* nickeline (nickel monoarsenide) (P63/mmc, hexagonal): DFT (PBEsol) D_calc 7.978 g/cm³, mean nearest-neighbor separation 2.420 Å, a 3.601 Å, unit-cell parameter c 4.952 Å, ⟨d⟩ from the Ni site to its 8 NNs 2.434 Å; vs observed: density = 7.78 g/cm³ (nickeline, from specific gravity), a = 3.618, c = 5.034 Å (niccolite, 298 K, X-ray diffraction)
* rhombohedral C2 Ge3 Pb3 (R3m, rhombohedral): DFT (PBE) D_calc 8.091 g/cm³, mean nearest-neighbor separation 2.313 Å, a 3.548 Å, unit-cell parameter c 48.78 Å, ⟨d⟩ from the Pb site to its 4 NNs 3.099 Å
* monoclinic H4 Mg1 O4 Zn1 (C2/m, monoclinic): PBE+D3(BJ) D_calc 3.271 g/cm³, mean nearest-neighbor separation 1.199 Å, a 10.65 Å, length of lattice vector b 3.181 Å, unit-cell parameter c 5.512 Å, ∠(a, c) of the conventional cell 121.0 deg
* tetragonal Au1 In3 (P4/mmm, tetragonal): DFT (PBE) D_calc 9.111 g/cm³, mean nearest-neighbor separation 3.089 Å, a 3.315 Å, unit-cell parameter c 8.978 Å, ⟨d⟩ from the Au site to its 12 NNs 3.115 Å
* tetragonal Ba1 O6 Pb2 Sr1 (P4mm, tetragonal): DFT (r2SCAN) D_calc 7.833 g/cm³, mean nearest-neighbor separation 2.277 Å, a 4.267 Å, unit-cell parameter c 8.564 Å, ⟨d⟩ from the Pb site to its 6 NNs 2.138 Å
* orthorhombic Hg2 Mg1 O4 Zn1 (Pmmm, orthorhombic): DFT (PBE) D_calc 8.881 g/cm³, mean nearest-neighbor separation 2.324 Å, a 3.345 Å, length of lattice vector b 4.648 Å, unit-cell parameter c 6.672 Å, ⟨d⟩ from the Hg site to its 6 NNs 2.350 Å
* rhombohedral Nb1 S1 Te1 (R3m, rhombohedral): PBE+D3(BJ) D_calc 6.355 g/cm³, mean nearest-neighbor separation 2.575 Å, a 3.463 Å, unit-cell parameter c 19.07 Å, ⟨d⟩ from the Nb site to its 6 NNs 2.631 Å
* orthorhombic Hg1 Mg2 S1 Se2 (Imm2, orthorhombic): DFT (PBE) D_calc 4.535 g/cm³, mean nearest-neighbor separation 2.558 Å, a 4.247 Å, length of lattice vector b 4.259 Å, unit-cell parameter c 17.78 Å, ⟨d⟩ from the Mg site to its 4 NNs 2.565 Å
* Hf3SnSe8 (P-3m1): PBE+D3(BJ) D_calc 7.223 g/cm³, mean nearest-neighbor separation 2.680 Å, a 3.743 Å, unit-cell parameter c 24.37 Å, ⟨d⟩ from the Se site to its 3 NNs 2.680 Å
* HfZrO4 (P21/c): DFT (PBEsol) D_calc 7.336 g/cm³, mean nearest-neighbor separation 2.088 Å, a 5.816 Å, length of lattice vector b 4.840 Å, unit-cell parameter c 5.816 Å, ∠(a, c) of the conventional cell 112.7 deg
* cubic C4 Pb1 Si3 (P-43m, cubic): DFT (PBEsol) D_calc 5.895 g/cm³, mean nearest-neighbor separation 1.956 Å, a 4.573 Å
* rhombohedral Pb2 S2 Ti3 (R-3m, rhombohedral): DFT (PBEsol) D_calc 7.364 g/cm³, mean nearest-neighbor separation 2.529 Å, a 5.846 Å, unit-cell parameter c 14.22 Å, ⟨d⟩ from the Ti site to its 2 NNs 2.375 Å
* rhombohedral Bi1 Ga1 Zn6 (R-3m, rhombohedral): DFT (PBE) D_calc 7.488 g/cm³, mean nearest-neighbor separation 2.697 Å, a 4.325 Å, unit-cell parameter c 27.55 Å, d_avg (Zn site to first-shell neighbours) 2.897 Å
* trigonal Hf1 O2 Zr1 (P321, trigonal): DFT (PBEsol) D_calc 10.13 g/cm³, mean nearest-neighbor separation 2.159 Å, a 5.210 Å, unit-cell parameter c 6.310 Å, d_avg (Zr site to first-shell neighbours) 2.214 Å
* trigonal Al1 B3 N2 P2 (P3m1, trigonal): DFT (PBEsol) D_calc 3.071 g/cm³, mean nearest-neighbor separation 1.731 Å, a 3.025 Å, unit-cell parameter c 10.19 Å, d_avg (B site to first-shell neighbours) 1.725 Å
* cubic Co4 Nb1 Ti1 (F-43m, cubic), +3% isotropic strain within the (110) plane: DFT (PBEsol) D_calc 8.415 g/cm³, mean nearest-neighbor separation 2.445 Å, smallest first-neighbour distance of cobalt 2.268 Å, d_max from Co to its first coordination shell 2.416 Å, out-of-plane strain ε⊥ for the (110) orientation -2.096 %
* wurtzite SiGe (P63mc): DFT (PBEsol) D_calc 3.946 g/cm³, mean nearest-neighbor separation 2.392 Å, a 3.898 Å, unit-cell parameter c 6.440 Å, ⟨d⟩ from the Si site to its 4 NNs 2.397 Å
* tetragonal Ba3 O9 Sn2 Zr1 (P4/mmm, tetragonal): DFT (PBEsol) D_calc 6.891 g/cm³, mean nearest-neighbor separation 2.234 Å, a 4.150 Å, unit-cell parameter c 12.38 Å, d_avg (Ba site to first-shell neighbours) 2.921 Å
* W2NbGeSi5 (I4mm): DFT (PBEsol) D_calc 8.911 g/cm³, mean nearest-neighbor separation 2.622 Å, a 3.231 Å, unit-cell parameter c 24.04 Å, ⟨d⟩ from the Nb site to its 10 NNs 2.689 Å
* monoclinic Cd3 Pb1 S2 Se2 (Pm, monoclinic): DFT (PBE) D_calc 5.247 g/cm³, mean nearest-neighbor separation 2.625 Å, a 7.120 Å, length of lattice vector b 4.370 Å, unit-cell parameter c 7.802 Å, ∠(a, c) of the conventional cell 92.12 deg
* rhombohedral Pb1 Se1 Te1 Zn1 (R3m, rhombohedral): DFT (PBEsol) D_calc 7.901 g/cm³, mean nearest-neighbor separation 2.830 Å, a 4.119 Å, unit-cell parameter c 20.56 Å, ⟨d⟩ from the Zn site to its 6 NNs 2.779 Å
* trigonal Pt3 Se10 Zr2 (P-3m1, trigonal): PBE+D3(BJ) D_calc 7.941 g/cm³, mean nearest-neighbor separation 2.587 Å, a 3.748 Å, unit-cell parameter c 26.77 Å, ⟨d⟩ from the Zr site to its 6 NNs 2.691 Å
* monoclinic Hf2 O8 Ta1 Ti1 (P2/m, monoclinic): DFT (PBE) D_calc 8.153 g/cm³, mean nearest-neighbor separation 2.030 Å, a 4.809 Å, length of lattice vector b 3.139 Å, unit-cell parameter c 9.631 Å, ∠(a, c) of the conventional cell 90.61 deg
* monoclinic Al2 Ge1 N4 Zn1 (Pm, monoclinic): DFT (PBEsol) D_calc 4.704 g/cm³, mean nearest-neighbor separation 1.871 Å, a 5.099 Å, length of lattice vector b 3.122 Å, unit-cell parameter c 5.499 Å, ∠(a, c) of the conventional cell 90.03 deg